Calculated properties

At the HSE06 level, La on Hf's site in monoclinic HfO2 [P21/c] (charge +2, spin 3/2, about C1 symmetry, nucleus: Hf with 7 O at 2.00 to 2.31 Å, 6.61 Å from the atom with the most spin) (remark: a lower, rearranged state exists; the isotropic part lacks core polarization) shows an isotropic hyperfine coupling constant of ¹⁷⁷Hf of -8.00 MHz and a ¹⁷⁷Hf anisotropic hyperfine parameter b (A∥ = a + 2b) of 0.40 MHz.
At the PBEsol on HSE06 geometries level, a Zr vacancy defect in ordered Hf0.5Zr0.5O2 [Pc] (polar orthorhombic phase, Hf and Zr in alternate (001) planes, charge -3, spin 1/2, about C1 symmetry, nucleus: Hf with 7 O at 2.01 to 2.31 Å, 4.17 Å from the atom with the most spin) (remark: this charge is never the stable one; the isotropic part lacks core polarization) shows an isotropic hyperfine coupling constant of ¹⁷⁷Hf of 16.6 MHz and a ¹⁷⁷Hf anisotropic hyperfine parameter b (A∥ = a + 2b) of 4.40 MHz.